Computed values

When C6Cs2N6OsZn in No. 225 is calculated with HSE06 hybrid DFT, the calculated band gap is 5.43 eV. We ran mBEEF on YLuAl2O6 in R-3 and found that its atomic volume is 12.4 A^3/atom. We ran HSE06 hybrid DFT on the Co-Ni-Al compound Co2NiAl in No. 123 (at 3 GPa) and found that its calculated band gap is 0.00 eV. When calcium yttrium selenide (CaYSe2) in No. 123 is calculated with RPA@r2SCAN, the ΔEf is -2.10 eV atom⁻¹. We ran optPBE-vdW on LaAgN in P4/nmm (remark: without LO-TO splitting) and found that its maximum zone-center phonon frequency (no LO-TO splitting) is 407 cm-1. When La3Y3InGa2Ge3 in C2 (-1.5% biaxial strain in the (001) plane) is calculated with PET-OMat-S (machine-learned potential), the strain energy per atom is 4.830 meV/atom and the mean biaxial stress (tension positive) is -2.028 GPa. When AlPSSi in No. 156 (on the lattice of AlAsSiS) is calculated with PBEsol0, the calculated direct gap Eg,dir is 3.316 eV. We ran HSE06 hybrid DFT on MgIn2SiO6 in R-3 and found that its calculated band gap is 3.84 eV. When the La-Rh-Ga compound La2RhGa in No. 38 is calculated with PBEsol+DMFT, the highest long-lived on-site d-electron moment in the paramagnetic (PM) phase is 0.000 μ_B, the instantaneous d-shell moment (maximum over sites) is 1.189 μ_B and the mass enhancement m*/m is 1.014. When wurtzite AsB is calculated with RPA@r2SCAN, the ΔEf is -0.15 eV atom⁻¹. We ran HSE06 hybrid DFT on Sr2AgAuO4 in C2/m and found that its atomic volume is 15.7 A^3/atom. When Zn2Al7 in P-31m is calculated with PET-OMat-S (machine-learned potential), the atomic volume is 16.2 A^3/atom. We ran PET-OMat-S (machine-learned potential) on Mg2Cd3S5 in R-3m (on the lattice of Mg2Pb3S5) (remark: without LO-TO splitting) and found that its maximum zone-center phonon frequency (no LO-TO splitting) is 292 cm-1. We ran DFT-LDA on molybdenum nitride (Mo2N) in No. 162 and found that its N(E) within ~0.2 eV of EF is 0.590 states/eV per atom. When AgBiBr2Cl4Fr2 in No. 139 is calculated with r2SCAN meta-GGA (remark: doubtful: the cell and its end members may not have kept one structure), the Fr2AgBiCl6–Fr2AgBiBr6 mixing energy (Fm-3m endmembers as reference) is 4.748 meV/atom. When barium copper arsenide (BaCuAs2) in No. 63 (-0.5% biaxial strain in the (001) plane) is calculated with HSE12, the calculated band gap is 0.00 eV. We ran r2SCAN meta-GGA on cadmium tin oxide (CdSnO3) in No. 11 (-2.25% uniaxial strain along [010]) and found that its longest O bond length in the first coordination shell is 2.264 angstrom and its strain averaged over the two transverse directions is 0.548 %. When yttrium chromium fluoride (YCrF6) in No. 148 (-4.5% biaxial strain in the (0001) plane) is calculated with HLE17, the max. atomic spin moment ms is 2.938 μ_B. When magnesium lanthanum platinum phosphide (MgLaPt2P2) in No. 164 is calculated with HSE06 hybrid DFT, the bulk modulus is 115 GPa. We ran MACE-MPA-0 (machine-learned potential) on YPt in P63/mmc and found that its atomic volume is 24.1 A^3/atom. We ran DFT (PBEsol) on calcium gallium silicide (CaGa2Si2) in No. 194 (on the lattice of CaAl2Si2) (remark: doubtful) and found that its N(E) within ~0.2 eV of EF is 0.258 states/eV per atom. When CdMg3O4 in R-3m is calculated with DFT (PBEsol), the atomic volume is 10.3 A^3/atom. We ran PET-OMAD-S (machine-learned potential) on the Ti-Nb-In compound TiNb5In2 in No. 139 and found that its Hill shear modulus is 46.83 GPa, its E_VRH is 125.8 GPa, its elastic stiffness constant C11 is 216.6 GPa, its elastic stiffness constant C12 is 76.44 GPa, its elastic stiffness constant C13 is 109.0 GPa and its elastic stiffness constant C33 is 182.8 GPa. We ran DFT-LDA on the Ru-Cu compound RuCu3 in No. 65 and found that its N(E) within ~0.2 eV of EF is 0.388 states/eV per atom.